First-principles data

compound; space group; method; result
SiAs₂Se₇; P1; r2SCAN+rVV10; atomic volume 29.1 A^3/atom
TiTaB₄; Immm; r2SCAN; net magnetic moment μ 0.00 μB per atom
MoNi; P4/nmm; r2SCAN; "shear elastic modulus 60 GPa; E 166 GPa"
ThN (thorium nitride); P6₃/mmc; r2SCAN; net magnetic moment μ 0.00 μB per atom